Computed values

SiGe (Pmma, orthorhombic)
functional: PET-OMat-S (machine-learned potential)
energy of formation: 0.02 eV/atom

Zr2LaNaO6 (Imm2, orthorhombic)
functional: DFT-r2SCAN
energy of formation: -3.51 eV/atom